With vdW-DF3-opt2, we obtain for BaPdCdGa (R3m) (+2% strain applied along the [0001] axis) an average DOS within approximately ±0.2 eV of the Fermi level of 0.649 states/eV per atom and a mean Fermi velocity ⟨vF⟩ of 4.643 10⁵ m/s. With r2SCAN, we obtain for Sc₂InGaN₄ (R3m) (+1.6% strain applied along the [0001] axis) a cell volume per atom of 11 Å^3/atom.